First-principles data

Q: What does r2SCAN give for the Ba2InIrO6(20-1) surface in C2/m (In termination above Ba)?
A: The workfunction is 3.8 eV.

Q: What does r2SCAN give for the La4ZnIn3(100) surface in P4/mmm (ZnIn3 termination above 4 La)?
A: The workfunction is 4.2 eV.

Task: estimate the r2SCAN result for the HoMn2Ge2(001) surface in I4/mmm (half a layer of Ho termination above Ge and 2 Mn).
Answer: workfunction 3.2 eV

Q: What does r2SCAN give for the ε-Fe5Al8(211) surface (half a layer of Al termination above FeAl)?
A: The workfunction is 4.2 eV.

Q: What does r2SCAN give for the Cr3Si-type V3Ge(110) surface (Ge termination above V)?
A: The workfunction is 4.9 eV.

Task: estimate the r2SCAN result for the AgZnAl2(10-11) surface in R-3m (Zn termination above Al).
Answer: workfunction 4.2 eV

Q: What does r2SCAN give for the YRu2Zn20(110) surface in Fd-3m (5 Zn termination above 2 Zn)?
A: The workfunction is 4.2 eV.

Task: estimate the r2SCAN result for the (001) surface of Sr2YRh4Sn3 in P-4m2 (ending in half a plane of Sr over Rh).
Answer: workfunction 2.8 eV

Task: estimate the r2SCAN result for the SrAu4Al8Si(103) surface in P4mm (Al termination above Al and Si).
Answer: workfunction 4.1 eV

Q: What does r2SCAN+rVV10 give for the Bi4As3S(10-1) surface in Pm (2 Bi termination above 2 As)?
A: The workfunction is 4.0 eV.

Q: What does r2SCAN give for the cubic quadruple perovskite SrMn7O12(211) surface (O termination above SrMn (out of SrMn3), O, O and O)?
A: The workfunction is 4.3 eV.

Task: estimate the r2SCAN result for the (101) surface of HfNiPtCu in I-4m2 (ending in Ni over Hf).
Answer: workfunction 4.4 eV

Task: estimate the r2SCAN result for the B20 iron monogermanide(111) surface in P213 (half a layer of Fe termination above Ge).
Answer: workfunction 4.5 eV

Q: What does r2SCAN give for the In3SeS3(211) surface in I-43m (half a layer of S termination above In3SeS3)?
A: The workfunction is 4.8 eV.

Task: estimate the r2SCAN result for the Ni3Cu(0001) surface in P-6m2 (Cu termination above Ni).
Answer: workfunction 5.0 eV

Q: What does r2SCAN give for the SmRh2B2C(101) surface in I4/mmm (Sm termination above Rh)?
A: The workfunction is 2.9 eV.

Q: What does r2SCAN give for the AgCuHgSnS4(101) surface in I-4 (S termination above Cu)?
A: The workfunction is 6.2 eV.

Q: What does r2SCAN give for the Hf2CuSi4(010) surface in Cmcm (Si termination above Hf)?
A: The workfunction is 4.2 eV.

Task: estimate the r2SCAN result for the BaPdIn2Sn(001) surface in I4mm (half a layer of Ba termination above Sn).
Answer: workfunction 2.5 eV

Q: What does r2SCAN give for the (001) surface of Sr2Ir2GaGe in P4mm (ending in Sr over Ga)?
A: The workfunction is 2.0 eV.

Q: What does r2SCAN give for the ScRhGe(101) surface in Pnma (Ge termination above Sc)?
A: The workfunction is 3.5 eV.

Q: What does r2SCAN give for the MgAg2In(111) surface in Fm-3m (In termination above Ag)?
A: The workfunction is 4.3 eV.

Q: What does r2SCAN give for the Ca2Mn3CuGe4(001) surface in P-4m2 (Ge termination above 2 Mn)?
A: The workfunction is 5.1 eV.

Task: estimate the r2SCAN result for the Sc6RhTe2(11-20) surface in P-62m (Sc termination above 2 Sc and RhTe2).
Answer: workfunction 3.3 eV